RPBE predicts that Zn impurity at the bcc-Mo Σ19(116)[1-10] STGB (Γ = 1/0.61 atoms/nm²) (remark: the same calculation in r2SCAN missed its lab check) has an impurity segregation energy from substitutional solution in bulk molybdenum, energetically most favourable site (negative if bound) of -0.84 eV.